DFT results

1. Ce-substituted Hf₀.₂₅Zr₀.₇₅O₂ (monoclinic, P21/c) with a Ce cation fraction of 6.25%, relaxed lattice parameters and positions (zero stress), one Zr₂₃Hf₇Ce₂O₆₄ SQS, no configurational averaging: r2SCAN meta-GGA direction-averaged clamped-strain static permittivity 20.4, lowest principal low-frequency permittivity at constant strain, electronic plus ionic 17.0, ε_2^S (static, ε_1^S ≤ ε_2^S ≤ ε_3^S, principal values) 21.2, highest principal component of the static clamped-strain permittivity 23.0
2. ion-pair production in the gas phase (e + InH(OH) → InH⁺ + OH⁻ + e): ωB97M-V//ωB97X-D3(BJ) (remark: not checked against measurements) thermochemical threshold at 0 K 8.73 eV
3. ZnInGaO4 [R3m], V on In's site, ordered model, charge +2, no free-carrier scattering, 1e20 defects/cm³, averaged over directions: r2SCAN + T-matrix and Boltzmann transport (remark: this method missed its lab check on dopants that give free carriers; the defect's scattering is probably a little low; the change in the bonds probably reaches beyond the atoms calculated; the real, disordered material conducts heat much less well; probably a little high, from the phonon mesh) reduction in lattice thermal conductivity at room temperature 24 %, increase in thermal resistivity at room temperature 13 m K/kW
4. AlN (aluminium nitride), interstitial hydrogen (Hᵢ), total magnetic moment 0 μB for q = +1 and 1 μB for q = 0, metastable configuration at q = +1: HSE06 hybrid DFT (remark: one charge is never the lowest (negative U)) E(+1/0) - E_VBM 3.94 eV, E_CBM - E(+1/0) 1.66 eV
5. hydrogen interstitial (H_i) in a-In-Ga-Zn-O with In:Ga:Zn = 2:3:1: DD-PBE0 (remark: a learned potential made the glass; not checked against measurements; in r2SCAN it would probably ionise first at some sites) std. dev. of the lowest single-hop energy barrier over sites, H migration among metal sites, charge state -1 0.37 eV
6. Be-doped InAs (F-43m, 5.6×10²⁰ cm⁻³, 3.12% of In sites substituted), ordered doping with neutral centers, lattice parameters constrained to undoped r2SCAN+rVV10 values, excluding spin-orbit coupling: r2SCAN meta-GGA (remark: the same calculation in HSE06 missed its lab check) calculated change in E_g on adding as many holes to the undoped host in jellium 0.010 eV, increase in the optical gap ΔE_g,opt (undoped host, equal hole density in jellium) 0.405 eV, hole effective mass from the plasma frequency (undoped host in jellium, same p) 0.476 m₀, unscreened plasmon energy of the undoped host at matched hole density in a homogeneous neutralizing background 1.27 eV
7. gaseous pyridine, N atom (bonded to 2 C), isolated gas-phase molecule: HSE06 ΔSCF on r2SCAN+rVV10 geometries N 1s core-electron binding energy (CEBE) relative to vacuum after calibration to a single measured line 404.61 eV, N 1s chemical shift referenced to the nitrogen atom bonded to 3 H in the free NH₃ molecule -0.91 eV
8. gas-phase reaction BiBr3 + H2O → BiBr2(OH) + HBr: r2SCAN-D4//PBE0-D3(BJ) (remark: not checked against measurements) ΔH_298K for the reaction 76.9 kJ/mol
9. aqueous cleavage of the Ge-H bond of GeH(GeH3)2-H (a cluster model of germanium) by water (helped by NH3), 1 M etchant, +3 explicit H2O, direct reaction, no adduct formed: ωB97M-V/C-PCM//B3LYP-D4 (remark: this method missed its lab check; ωB97M-V's barriers for Ge and SiGe are far above those from measured etch rates) ΔG‡ at 25 °C (maximum rise in G from the reactants or any prior minimum) 151.1 kJ/mol, log10 of the per-bond transition state theory rate in s⁻¹ at 25 °C in 1 M etchant -13.7
10. gaseous trimethoxo(pentamethylcyclopentadienyl)titanium (Ti(C5Me5)(OMe)3), C atom (bonded to 3 H and C; one of 5 alike), isolated gas-phase molecule: HSE06 ΔSCF on r2SCAN+rVV10 geometries C 1s core-electron binding energy (CEBE) relative to vacuum after calibration to a single measured line 290.41 eV, C 1s chemical shift referenced to the carbon atom bonded to 4 H in the free CH₄ molecule -0.43 eV
11. gaseous CoF2(NH2), name: amidodifluorocobalt: PBE0-D3(BJ)//ωB97X-D3(BJ) electronic energy difference (triplet minus quintet) 0.51 eV
12. hydroxylated monoclinic HfO₂(1̄11) surface (2.3 terminal OH/nm², 2.3 bridging OH/nm²), surface O atom (bonded to 3 Hf; 3.2 Å below the surface's top heavy atom; one of 3 alike): r2SCAN+rVV10 shortest O–Hf bond length 1.99 Å, length of the longest oxygen–hafnium bond 2.16 Å
13. Ge(100)-(2×1), with one SH and one H on each dimer, and every SH on the same side of the row, band of the bend of GeH bonded to three Ge (8 modes per cell), 1.3 nm² cell: DFT (PBEsol) (remark: not checked against measurements) infrared intensity I_⊥ (per cell, field perpendicular to the surface plane) 0.9 km/mol
14. LuPdGa [No. 62], r2SCAN cell and atomic positions, with c > a > b: DFT (PBEsol) mean Fermi velocity v_F 5.30 ×10⁵ m/s
15. reaction of CH₃C(O)OOH with GeH₂(SiH₃)₂ in water to give CH₃COOH and GeH₂(SiH₃)(OSiH₃), purely implicit solvation in pure water, undissociated molecules at 1 M: PBE0-D3(BJ)/SMD//B3LYP-D4 (remark: checked against only a few measurements) free-energy change ΔG from reactants to products at 25 °C -398.1 kJ/mol
16. reaction Ru(EtCp)* → Ru(cyclo[C(CH2CH3)CCHCHCH])* + H* on Ru(10-15): harmonic transition-state theory on r2SCAN+rVV10//rev-vdW-DF2 (remark: the same calculation in rev-vdW-DF2 missed its lab check on barriers; the barrier may be far too high, as the path may not begin at the reactant's lowest pose) log10(k_1/s⁻¹), forward step, T = 200 °C 2.7, log10(k_1/s⁻¹), forward step, T = 300 °C 4.6, log10(k_1/s⁻¹), forward step, T = 400 °C 6.0, log10 of the backward rate constant in site⁻¹ s⁻¹ at 300 °C and unit coverages 4.0
17. attack of HCl(aq) that breaks the Si–N bond of Si(NH₂)₃-NHSiH₃ (a cluster representing silicon nitride), extra explicit H2O: 3, etchant: 1 mol/L, preassociated, mechanism: associative: r2SCAN-D4/SMD//B3LYP-D4 (remark: this method missed its lab check; the change with temperature is unreliable; probably overstates the barrier, as another protonated group would leave first; ωB97M-V's Si-N barriers are far below those from measured etch rates) log10 of the per-bond transition state theory rate in s⁻¹ at 80 °C with 1 M preformed etchant complex -7.7
18. In-Ga-Zn oxide (amorphous, 1:3:2 metal atomic ratio), Ga atom (neighbours O at 1.84, 1.84 and 1.90 Å; H at 1.58 Å; nearest metal In at 3.00 Å; 1.58 Å from the defect) at an O vacancy holding one H (charge -1; as H on metal; the missing O was bonded to 2 In and 1 Ga; nearest metals In at 1.4 Å, In at 1.8 Å, Ga at 2.3 Å, Zn at 3.4 Å and Zn at 3.4 Å): LAK on r2SCAN geometries (remark: such values missed their lab check; a learned potential made the glass; metals trap two of the electrons, and in HSE06 such forms are almost never as stable as charge +1) ⁷¹Ga C_Q -16.1 MHz, quadrupolar asymmetry parameter η_Q 0.85
19. loss of one H atom from adsorbed CH₃NCCH to the Al/Co-terminated CoAl(110) surface, leaving CH₂NCCH* and H*: r2SCAN+rVV10//rev-vdW-DF2 (remark: the same calculation in rev-vdW-DF2 missed its lab check; the slab's lower magnetic state isn't used) activation energy from the adsorbed reactant 0.73 eV
20. gaseous Rh(CO)(PF3), name: carbonyl(trifluorophosphine)rhodium: binary-encounter-Bethe (BEB) theory on Hartree-Fock orbitals with an ωB97M-V threshold (remark: not checked against measurements; its ionization threshold is unsure; Hartree-Fock's electronic state may differ from DFT's) maximum total electron-impact ionization cross section 13.1 Å², electron energy at the peak of the ionisation cross section 98 eV
21. BH2 adsorbed on Mo(110) precovered with 6.2 Br per nm², 1.12 nm² cell: rev-vdW-DF2 net adsorbate charge (Bader partitioning of the electron density) -0.59 e, adsorbate-induced work function change 0.08 eV, wavenumber of the stiffest harmonic adsorbate mode 2524 cm^-1
22. the gas-phase dissociative electron attachment e⁻ + GeBr2I → GeBr2 + I⁻: PBE0-D3(BJ)//ωB97X-D3(BJ) (remark: not checked against measurements) thermochemical threshold at 0 K -1.93 eV
23. Si (elemental silicon), interstitial boron (Bᵢ), charge -1, atom: B with 4 Si at 1.94 to 2.10 Å, part of the defect: r2SCAN ΔSCF (remark: such values missed their lab check, which had only other elements; one k-point can split like atoms by about 0.3 eV) B 1s core-level binding energy shift relative to substitutional B on the Si site in charge state -1 -0.55 eV, initial-state contribution to the B 1s core-level shift relative to substitutional B on the Si site in charge state -1 -0.36 eV, final-state screening term in ΔE_B(B 1s) relative to B_Si(q = -1) -0.19 eV
24. gaseous PCl2(NiPr2): PBE0-D3(BJ) central-atom-to-ligand P-Cl distance 2.090 Å, central-atom-to-ligand P-N distance 1.647 Å, intrinsic atomic orbital charge on the central P 0.79 e, net Bader charge on the P center 1.80 e
25. gas-phase dissociative ionization e⁻ + PCl2(OEt) → PCl2 + OEt⁺ (rearranged) + 2 e⁻: PBE0-D3(BJ)//ωB97X-D3(BJ) (remark: not checked against measurements) thermochemical threshold at 0 K 9.91 eV
26. reaction Ru(EtCp)2(g) + Al(CH3)3(g) → RuAl(s) + 2.12 cyclo[C(CHCH3)CHCHCHCH](g) + 7/10 H2(g) + 2.16 CH4(g): optB88-vdW//rev-vdW-DF2 (remark: this method missed its lab check, putting depositions too far uphill) ΔE_rxn (electronic) 0.18 eV, Gibbs reaction energy at 200 °C, all gases at 1 bar each -1.92 eV, Gibbs reaction energy at 300 °C, all gases at 1 bar each -2.31 eV, Gibbs reaction energy at 400 °C, all gases at 1 bar each -2.69 eV
27. CuAl2 [I4/mcm], free-standing 1.87 nm thick (101) film, 30 atomic layers, both faces Al-terminated and cut 0.34 Å above the next Cu layer: RPBE on rescaled r2SCAN geometries (remark: this method missed its lab check on elements' work functions) work function Φ 4.39 eV
28. an isolated pair of neutral Xe and Bi atoms, lowest electronic state found, classical scattering by the repulsive part of the potential, by centre-of-mass energy: scalar-relativistic Hartree-Fock (remark: not checked against measurements) MTCS at 100 eV 6.76 Å², MTCS at 300 eV 4.25 Å², MTCS at 1000 eV 2.44 Å², MTCS at 3000 eV 1.34 Å²
29. Ir interstitial in a-Al₂O₃, defect charge 0, ensemble average over cells: r2SCAN meta-GGA (remark: a learned potential made the glass) Bader charge of Ir at the highest-energy point of the migration path -0.42 e, total magnetic moment at the transition state of migration 1 μB, minimum Ir–neighbour separation at the saddle point of the migration path 1.97 Å, elastic strain energy of the glass network at the migration transition state 3.68 eV
30. interstitial P at the Σ9 (114)[1-10] symmetric tilt grain boundary in bcc W, one P atom per 0.21 nm² of boundary, pulled along its normal at 0 K with the lateral lattice held, 34-site bicrystal 4.5 Å across at its narrowest with boundaries 13 Å apart, strain counted from the clean bicrystal's length, tension positive: DFT (PBEsol) (remark: not fully relaxed) σ_n at ε = 15% 17.8 GPa
31. bare Cu(111) versus β-Si₃N₄(0001) with 6.0 OH and 6.0 NH per nm², initial uptake of bis(cyclopentadienyl)dimethylhafnium with no inhibitor, partial pressure of the precursor: 10 Pa: transition-state theory on r2SCAN+rVV10 (no better than guessing on published processes) (remark: this method missed its lab check on sticking probabilities; first steps on ideal surfaces, not a film's selectivity; the limits are for a further step that takes 1 s or no time; the slab has a lower form; this approach missed its lab check on selectivity; uptake on Cu(111) may be too high) lower bound of log10 of the Cu(111)-to-hydroxylated-Si₃N₄ uptake-rate ratio at 150 °C -4.3, lower bound of log10 of the Cu(111)-to-hydroxylated-Si₃N₄ uptake-rate ratio at 250 °C -4.8, lower bound of log10 of the Cu(111)-to-hydroxylated-Si₃N₄ uptake-rate ratio at 350 °C -4.1, upper-bound log₁₀ uptake-rate ratio, Cu(111)/hydroxylated Si₃N₄, at 150 °C 0.4, upper-bound log₁₀ uptake-rate ratio, Cu(111)/hydroxylated Si₃N₄, at 250 °C 0.3, upper-bound log₁₀ uptake-rate ratio, Cu(111)/hydroxylated Si₃N₄, at 350 °C 0.2
32. Zr/1T-SnS₂ monolayer with one upper-face S monovacancy (one Zr atom, no substrate), at its most stable site: r2SCAN+rVV10 (remark: a lower state that displaces an atom of the sheet isn't counted) out-of-plane position relative to the sheet centre plane -0.10 Å, atoms-in-molecules (AIM) charge on Zr 2.02 e, Zr magnetic moment (Hirshfeld) 0.00 μB, total spin moment of the cell 0 μB, distance of closest approach between Zr and S atoms 2.42 Å, distance of closest approach between Zr and Sn atoms 3.16 Å